Computed values

- Bi4In2Sr3 in Pnnm, #58: hybrid DFT (HSE06) calculated band gap with spin-orbit coupling 0.00 eV
- Pt2CoSc8 in C2/m, #12: DFT (r2SCAN) calculated band gap with spin-orbit coupling 0.00 eV
- CaPd2Sb in Pnma: DFT (r2SCAN) calculated band gap with spin-orbit coupling 0.00 eV
- AuCe2Si3 in P-6m2, #187: DFT (r2SCAN) calculated band gap with spin-orbit coupling 0.00 eV